Computed values

mBJ predicts that orthorhombic SnCSi$_2$O$_8$ (Imm2, No. 44) has a conduction-band effective mass of 0.42 mₑ.

GFN1-xTB (tight binding) gives Si5GeN8 (Pm) a conduction-band effective mass of 0.88 mₑ.

r²SCAN gives monoclinic Pb$_2$ZrSnS$_6$ (Cm, No. 8) a conduction-band effective mass of 0.93 mₑ.

GGA-PBEsol predicts that orthorhombic ZrSiO$_4$ (Fmmm, No. 69) has a conduction-band effective mass of 0.98 mₑ.

GGA-PBE gives CdZn2S3 (P3m1) (-3.6% uniaxial strain along [1-100], other dimensions held) a conduction-band effective mass of 0.16 mₑ.

GGA-PBEsol gives tetragonal Ba$_2$YTaO$_6$ (P4/mmm, No. 123) (uniaxially strained by -2% along [110]) a conduction-band effective mass of 0.60 mₑ.

GGA-PBEsol predicts that Sr4PtO6 (R-3c) (-1% uniaxial strain along [1-100]) (remark: doubtful) has a conduction-band effective mass of 2.16 mₑ.

GGA-PBEsol predicts that monoclinic MgCdZn$_4$O$_6$ (P2/m, No. 10) (biaxial ε$_∥$ = -1.6%, (001) plane) has a conduction-band effective mass of 0.19 mₑ.

rev-vdW-DF2 predicts that monoclinic Ge$_4$SSe$_2$Te (Pm, No. 6) (remark: doubtful) has a conduction-band effective mass of 0.25 mₑ.

GGA-PBE predicts that In4Al2P5As (Pm) (on the lattice of In4Ga2P5As) has a conduction-band effective mass of 0.08 mₑ.

rev-vdW-DF2 predicts that orthorhombic AlB$_3$N$_4$ (Pmm2, No. 25) has a conduction-band effective mass of 1.06 mₑ.

GLLB-SC predicts that cubic BaTiO3 (Pm-3m) has a conduction-band effective mass of 0.75 mₑ. Measurements on BaTiO3 (P4mm) find an electron mass of 6.5 m_e.

revPBE predicts that tetragonal Sr$_2$TiPbO$_6$ (P4/mmm, No. 123) has a conduction-band effective mass of 0.27 mₑ.

LAK gives rhombohedral In$_6$AlP$_5$As$_2$ (R3m, No. 160) (biaxial ε$_∥$ = +3%, (0001) plane) a conduction-band effective mass of 0.10 mₑ.

GGA-PBEsol gives orthorhombic Pd$_3$Nb$_2$Se$_8$ (Pbam, No. 55) (uniaxially strained by -2.4% along [100]) a conduction-band effective mass of 0.50 mₑ.

revPBE predicts that rhombohedral LaYAl$_2$O$_6$ (R32, No. 155) has a conduction-band effective mass of 1.31 mₑ.